TaInCa₂O₆ (#14)
functional: r2SCAN shifted to the HSE06 gap
refractive index at long wavelengths: 1.98
electronic permittivity: 3.92
refractive index at 589 nm: 2.02
birefringence at long wavelengths: 0.017
birefringence at 589 nm: 0.019
Abbe number: 38

SnThCl₆ (#163)
functional: r2SCAN+rVV10 shifted to the HSE06 gap
refractive index at long wavelengths: 1.94
electronic permittivity: 3.78
refractive index at 589 nm: 2.01
birefringence at long wavelengths: 0.019
birefringence at 589 nm: 0.025
Abbe number: 20